Crystal  Space group  Theory  Result
Pt3Au  Pm-3m  r2SCAN  theoretical density 20.51 g cm⁻³; average nearest-neighbor distance ⟨dNN⟩ 2.818 Å; lattice parameter a 3.986 Å; mean Au–neighbor distance (12 nearest neighbors) 2.818 Å
Co2PtPdSi2  P-4m2, no. 115  PBEsol  atomic volume 13.5 Å^3/atom